formula & space group & system & theory & average nearest-neighbor outward relaxation at the defect site [Å] & maximum host-atom displacement [Å] \\
\hline
monoclinic TiGe$_{3}$O$_{8}$ & P2/m & neutral Ge on the Ti site ($\mathrm{Ge_{Ti}}$), 48-atom cell & DFT-r2SCAN & -0.047 & 0.049 \\
monoclinic Al$_{4}$In$_{2}$P$_{5}$Sb & Cm & neutral P on the Al site ($\mathrm{P_{Al}}$) (site 4 of 4), 36-atom cell & DFT-r2SCAN & 0.060 & 0.279 \\
cubic Y$_{4}$AsSe$_{3}$ & Pm$\bar{3}$m & neutral As vacancy defect ($\mathrm{Vac_{As}}$), 32-atom cell & DFT-r2SCAN & 0.053 & 0.053 \\
triclinic Mo$_{9}$WGe$_{4}$Si$_{2}$ & P1 & neutral Mo vacancy defect ($\mathrm{Vac_{Mo}}$) (site 2 of 8), 32-atom cell & DFT-r2SCAN & -0.045 & 0.231 \\
cubic strontium iron nickel oxide Sr$_{2}$FeNiO$_{6}$ & Fm$\bar{3}$m & neutral Fe on the Ni site ($\mathrm{Fe_{Ni}}$), 40-atom cell & DFT-r2SCAN & -0.043 & 0.043 \\
orthorhombic vanadium tantalum niobium oxide V$_{2}$TaNbO$_{8}$ & Cmm2 & neutral Nb on the vanadium site ($\mathrm{Nb_{V}}$) (site 2 of 2), 24-atom cell & DFT-r2SCAN & -0.024 & 0.127 \\
orthorhombic cadmium zinc sulfide Cd$_{7}$ZnS$_{8}$ & Imm2 & neutral Cd vacancy defect ($\mathrm{Vac_{Cd}}$) (site 3 of 4), 32-atom cell & DFT-r2SCAN & 0.100 & 0.255 \\
La5Ga2Sn & I4/mcm & neutral La vacancy (14-fold site), 32-atom cell & DFT-r2SCAN & -0.035 & 0.274 \\
monoclinic tin germanide Sn$_{3}$Ge$_{5}$ & Cm & neutral Ge vacancy defect ($\mathrm{Vac_{Ge}}$) (site 2 of 5), 32-atom cell & DFT-r2SCAN & -0.277 & 0.626 \\
rhombohedral gold indium phosphide Au$_{4}$InP$_{10}$ & R3m & neutral Au vacancy defect ($\mathrm{Vac_{Au}}$) (3-fold site), 30-atom cell & DFT-r2SCAN & -0.086 & 0.404 \\
orthorhombic Pd-Cu compound Pd$_{3}$Cu$_{13}$ & Amm2 & neutral Pd vacancy defect ($\mathrm{Vac_{Pd}}$) (next to 11 Cu and 1 Pd), 32-atom cell & DFT-r2SCAN & -0.059 & 0.086 \\
tetragonal Ru-Co-Cu-Al compound RuCo$_{2}$CuAl$_{4}$ & P4/mmm & neutral Ru vacancy defect ($\mathrm{Vac_{Ru}}$), 32-atom cell & DFT-r2SCAN & -0.113 & 0.113 \\
trigonal SnHfS$_{2}$Te$_{2}$ & P3m1 & neutral Te vacancy defect ($\mathrm{Vac_{Te}}$) (site 2 of 4), 36-atom cell & r2SCAN+D3(BJ) & 0.275 & 0.297 \\
monoclinic MgBaSiS$_{4}$ & P2$_{1}$/m & neutral S vacancy defect ($\mathrm{Vac_{S}}$) (site 1 of 3), 28-atom cell & DFT-HSE06 & -0.259 & 0.419 \\
tetragonal Ir-Pt-Al compound IrPt$_{2}$Al$_{3}$ & I4/mmm & neutral Ir on the Pt site ($\mathrm{Ir_{Pt}}$) (next to 8 Al and 4 Ir), 24-atom cell & DFT-r2SCAN & -0.028 & 0.064 \\
tetragonal Hf-Pd-Bi compound Hf$_{2}$Pd$_{9}$Bi & P4/mmm & neutral Pd vacancy defect ($\mathrm{Vac_{Pd}}$) (site 4 of 4), 24-atom cell & DFT-r2SCAN & -0.020 & 0.152 \\
tetragonal titanium tin telluride Ti$_{4}$SnTe$_{8}$ & I$\bar{4}$m2 & neutral Ti on the Te site ($\mathrm{Ti_{Te}}$) (3-fold site), 26-atom cell & DFT-r2SCAN & -0.330 & 0.408 \\
triclinic Mg-Pd-In compound Mg$_{5}$Pd$_{4}$In$_{4}$ & P$\bar{1}$ & neutral Pd on the In site ($\mathrm{Pd_{In}}$), 26-atom cell & DFT-r2SCAN & 0.097 & 0.422 \\
monoclinic indium aluminum antimonide In$_{4}$Al$_{3}$Sb$_{7}$ & Cm & neutral Sb vacancy defect ($\mathrm{Vac_{Sb}}$) (site 3 of 7), 42-atom cell & DFT-r2SCAN & -0.662 & 3.031 \\
orthorhombic scandium iron carbide Sc$_{3}$FeC$_{3}$ & Cmcm & neutral Fe vacancy defect ($\mathrm{Vac_{Fe}}$), 28-atom cell & DFT-PBEsol & 0.120 & 0.174 \\
trigonal Nb$_{4}$Ta$_{4}$CN$_{3}$ & P3m1 & neutral C on the N site ($\mathrm{C_{N}}$) (site 3 of 3), 48-atom cell & DFT-r2SCAN & 0.002 & 0.015 \\
monoclinic magnesium mercury zinc telluride MgHg$_{2}$Zn$_{2}$Te$_{5}$ & Cm & neutral Zn on the Hg site ($\mathrm{Zn_{Hg}}$) (site 1 of 2), 30-atom cell & DFT-r2SCAN & -0.150 & 0.166 \\
tetragonal Co$_{9}$B$_{2}$Si$_{4}$ & I$\bar{4}$2m & neutral Si vacancy defect ($\mathrm{Vac_{Si}}$), 30-atom cell & DFT-r2SCAN & -0.056 & 0.398 \\
rhombohedral Al$_{4}$GaP$_{4}$As & R3m & neutral Ga on the As site ($\mathrm{Ga_{As}}$), 70-atom cell & DFT-PBEsol & 0.015 & 0.136 \\